{"formula": "Ta-site Y in amorphous TaC", "case": "site-averaged", "xc": "RPBE on r2SCAN geometries", "remark": "not checked against measurements; a learned potential made the glass; some hops differ from the host atom's; sites were chosen for an easy hop of the host's atom", "binding energy to a neighbouring Ta vacancy (positive if they attract) [eV]": 0.67}
{"formula": "Ta-site Ge in amorphous Ta₃₉Al₁₄N₄₇", "case": "site-averaged", "xc": "r2SCAN meta-GGA", "remark": "not checked against measurements; a learned potential made the glass; sites were chosen for an easy hop of the host's atom", "binding energy to a neighbouring Ta vacancy (positive if they attract) [eV]": -0.61, "barrier to hop into a neighbouring Ta vacancy [eV]": 0.53, "activation energy of the vacancy hop relative to Ta's own (barrier difference less binding) [eV]": -0.12}